First-principles data

r²SCAN-L gives AgAu₆Nb in C2/m (uniaxial strain ∥ [001]: -1.2%) a computed bandgap of 0.0 eV.
HSE06 gives Ag₂Te₃ in Fdd2 (+5.4% shear deformation between [001] and [100]) a computed bandgap of 0.5 eV.
LDA gives Sr3Ga3Ge2TaO14 in P321 a computed bandgap of 3.5 eV.
r²SCAN0 predicts that MgHg4S3Te2 in R3m has a computed bandgap of 0.5 eV.
HSE06+D3(BJ) predicts that C₂H₃N in P2₁/c (at 3 gigapascals) has a computed bandgap of 7.9 eV.
HSE06 gives ordered NbGa₀.₅Al₁.₅ in R-3m a computed bandgap of 0.0 eV.
HSE06 predicts that ordered BaLaSb₀.₇₅As₀.₂₅ in Amm2 has a computed bandgap of 0.0 eV.
HSE06 predicts that InRu₄Zr₅ in P4/mmm has a computed bandgap of 0.0 eV.
rVV10 predicts that C3H6N8 in P-1 (at 1.5 GPa) has a computed bandgap of 3.8 eV.
sX-LDA predicts that Sc₃SbIn₂F₁₄ in Imm2 (at 20 gigapascals) has a computed bandgap of 3.7 eV.
r²SCAN+D3(BJ)-ATM+SOC gives ordered Mg₀.₅Cd₀.₅Zn₂Rh₄Si in I4/mmm (+1.5% shear deformation between [001] and [100]) a computed bandgap of 0.0 eV.
LDA gives AlB₂ in P6/mmm (+1.2% shear deformation between [11-20] and [1-100]) a computed bandgap of 0.0 eV.